First-principles data

compound  space group  case  method  remark  result
GaAs (gallium arsenide)  F-43m  Ge_As substitutional defect at a 90° Shockley partial with Ga core, Burgers vector 1/6⟨112⟩, line along ⟨110⟩, glide plane (111), core structure: glide set, with the double-period reconstruction, one defect per 16.0 Å of line  r²SCAN  not checked against measurements; includes the potential of a charged line, which depends on the cell  charge transition level ε(+1/-1) at the dislocation core, relative to the bulk VBM 0.51 eV
hydroxylated rutile SnO2(110) (4.7 terminal OH nm⁻², 4.7 bridging OH nm⁻²)  -  reaction O-ZnMe* + H2O → O-Zn(OH)* + CH4 (co-reactant's ligand exchange; following O-H* + ZnMe2 → O-ZnMe* + CH4; the grafted Zn is bonded to one O and one OH of the surface), 1.29 nm² surface cell  rev-vdW-DF2//r2SCAN+rVV10  not checked against measurements; other bonds change too; sensitive to the slab's thickness  reaction energy from separated reactants to separated products -0.75 eV; pre-desorption reaction energy, from separated reactants to adsorbed products -0.97 eV; E_des of the gaseous product 0.21 eV
amorphous In-Ga-Zn oxide (In:Ga:Zn = 1:4:1)  -  In atom (with a share of the trapped electrons; neighbours O at 2.10, 2.14, 2.25, 2.34 and 2.59 Å; nearest metal Ga at 2.91 Å; 1.86 Å from the defect) at an O vacancy with one H 2.6 Å away (charge -1; as H on metal; the missing O was bonded to 1 In and 2 Ga; the metals nearest to the vacant site are Ga at 1.4 Å, In at 1.9 Å, Ga at 2.1 Å, Zn at 3.1 Å and Ga at 3.4 Å)  HSE06 ΔSCF on r2SCAN geometries  not checked against measurements; a learned potential made the glass; metals trap two of the electrons, and in HSE06 such forms are almost never as stable as charge +1; without the cell's charged background, about 0.2 eV higher per unit of positive charge  ΔBE(In 3d) relative to the In mean in the defect-free film -0.50 eV
breaking of the W-O bond in a cluster model of WO3, WO2(OH)-OWO2OH, on reaction with H2SO4 in the aqueous phase  -  3 additional explicit water molecules, 1 M preassociated etchant, incoming ligand binds to the metal first  ωB97M-V/SMD//B3LYP-D4  this method missed its lab check; includes the metal's uptake of water; the metal may hold too few waters; forms with a further bridge, which can be much lower, were left out  ΔG of the product complex vs. separated reactants (25 °C) -18.1 kJ/mol
InAlP2 in the P-4m2 structure with 12.5% Cd occupancy of the In sublattice (1.4×10²¹ cm⁻³)  -  ordered alloy, periodically repeated neutral dopants, lattice constants fixed at the undoped r2SCAN values  r²SCAN  not checked against measurements  spin-orbit correction to the Fermi level's depth below the valence band maximum of the undoped host with rigid bands at the same hole density 0.026 eV
SiHCl3(a) → SiCl3(a) + H(a) on Si-terminated t-MoSi2(112) predosed to a coverage of 16.9 F atoms/nm²  -  surface cell area 1.24 nm²  harmonic transition-state theory on optB88-vdW//rev-vdW-DF2  the same calculation in rev-vdW-DF2 missed its lab check on clean surfaces' barriers; the layer has a lower arrangement that the search missed; the surface itself rearranges; the layer rearranges into a higher form than its reference, and a lower one may exist; may include a further rebuilding of the surface; further bonds break past the saddle  log10 γ (reaction probability per gas-phase collision with the surface, no blocking by the layer, 300 °C) -28.6
one Mn atom adsorbed on the Ta(110) slab with an applied equibiaxial tensile strain of 3%  -  -  GGA-PBEsol  not checked against measurements  Ed (hopping, easiest direction) 0.453 eV
ordered Hf0.5Zr0.5O2  Pc  N atom occupying an O lattice site paired with an Y atom occupying a Zr lattice site (N_O–Y_Zr), polar orthorhombic phase, Hf and Zr in alternate (001) planes, charge +3, spin 1/2, on the O site with 1 Hf and 2 Zr at a mean 2.11 Å, about C1 symmetry, nucleus: O with 2 Hf at 2.13 to 2.23 Å and 2 Zr at 2.15 to 2.36 Å, 2.54 Å from the atom with the most spin  HSE  -  smallest-magnitude principal value of the ¹⁷O hyperfine tensor -2.11 MHz; intermediate-magnitude principal value of the ¹⁷O hyperfine tensor -2.13 MHz; largest-magnitude principal value of the ¹⁷O hyperfine tensor -11.6 MHz; core spin-polarisation contribution to A_iso(¹⁷O) 2.23 MHz
gas-phase dissociative ionization e⁻ + FeCpMe(CO)2 → FeCpMe(CO)⁺ + CO + 2 e⁻  -  -  ωB97M-V//ωB97X-D3(BJ)  not checked against measurements; a ground state's spin is unsure  thermodynamic threshold energy at 0 K 8.26 eV
Y,Ge-codoped t-HfO2 (P42/nmc) with 12.5% Y and 6.25% Ge on the cation sublattice and 3.12% of O sites vacant for charge compensation  -  stress-free, Hf26Y4Ge2O62 SQS supercell, one configuration  HSE  the same calculation in r2SCAN+rVV10 missed its lab check; the tetragonal cell is distorted, and is tetragonal only on average  average clamped static dielectric constant 29.9; minimum principal value of the static relative permittivity tensor at fixed strain 25.0; intermediate principal static dielectric constant at constant strain 31.9; largest eigenvalue of the static dielectric tensor at fixed strain 32.7
ferroelectric orthorhombic hafnium oxide  -  Ti atom occupying a Hf lattice site paired with a Zr atom occupying a Hf lattice site (Ti_Hf–Zr_Hf), charge -2, spin 1, about C1 symmetry, nucleus: O with 1 Zr at 2.03 Å, 1 Hf at 2.04 Å and 1 Ti at 2.15 Å, 2.15 Å from the atom with the most spin  HSE  the electron may be partly the host's own  smallest-magnitude principal value of the ¹⁷O hyperfine tensor 3.27 MHz; intermediate-magnitude principal value of the ¹⁷O hyperfine tensor 3.85 MHz; largest-magnitude principal value of the ¹⁷O hyperfine tensor 4.28 MHz; core spin-polarisation contribution to A_iso(¹⁷O) -0.29 MHz
PbSe (lead selenide)  Fm-3m  (110) cleavage, interlayer spacing 2.18 Å at the cut, mixed Pb/Se termination on both faces  r²SCAN  -  rigid decohesion energy at an opening of 0.15 Å 0.026 J/m²; rigid decohesion energy at an opening of 0.3 Å 0.090 J/m²; rigid decohesion energy at an opening of 0.45 Å 0.177 J/m²; rigid decohesion energy at an opening of 0.6 Å 0.275 J/m²; rigid decohesion energy at an opening of 0.65 Å 0.308 J/m²; rigid decohesion energy at an opening of 0.8 Å 0.407 J/m²
a-HfO2/ML-WSe2  -  W atom (bonded to 5 Se at 2.49 to 2.54 Å and 1 W at 3.09 Å; 2.5 Å from the defect's centre; 3.1 Å into the monolayer WSe2 from the other interface) at a Se vacancy (charge -1; spin moment 1 μB; 1.6 Å into the monolayer WSe2 from the interface) in a stack  PBEsol ΔSCF on HSE06+D3(BJ) geometries  atoms' shifts narrowly missed their lab check; one small model of the interface; the mean of any spin-split line  W 4f CLS referenced to the mean line inside the monolayer WSe2 without the defect -0.58 eV
hydroxylated hexagonal La2O3(0001) at a coverage of 10.0 OH per nm²  -  band of the bend of OH bonded to three La (the 2nd highest in wavenumber of 3 such; one mode per cell) at the reacting site before the step O-HfCl3* + H2O → O-HfCl2(OH)* + HCl (earlier: HfCl4 binds at O-H and loses Cl as HCl), cell area 1.2 nm²  r2SCAN+rVV10  not checked against measurements; one of several forms of this termination; less sure, as it couples to atoms that were held  IIR per cell (E ⊥ surface) 5.0 km/mol
beta-silicon carbide  -  C on the Si site paired with a N atom occupying a C lattice site (C_Si–N_C), 3C polytype, charge 0, spin 1/2, about C3v symmetry, nucleus: C with 3 C at 1.56 Å, part of the defect and with the most spin  HSE  -  smallest-magnitude principal component of the carbon-13 HFC tensor 33.1 MHz; principal ¹³C hyperfine coupling constant of intermediate magnitude 33.1 MHz; largest-magnitude principal value of the ¹³C hyperfine tensor 172 MHz; core-polarization contribution to the ¹³C isotropic hyperfine coupling constant -56.0 MHz
SiOₓ (amorphous, x = 1.5, cell formula Si44O66)  -  one HF molecule, energetically preferred site in one glass model, centered 2.51 Å from the nearest atom of the unperturbed network, closest approach H–O at 1.59 Å, guest at rest  r2SCAN+rVV10  the glass is a bond-switching model  harmonic vibrational frequency of the guest's highest mode with the glass atoms frozen 3260 cm⁻¹; guest harm. vib. freq. (2nd highest, glass fixed) 850 cm⁻¹; 3rd highest harmonic vibrational wavenumber of the guest in the rigid glass 760 cm⁻¹; 4th highest harmonic frequency of the guest (host atoms fixed) 210 cm⁻¹; 5th highest harmonic frequency of the guest (host atoms fixed) 160 cm⁻¹; 6th highest harmonic frequency of the guest (host atoms fixed) 140 cm⁻¹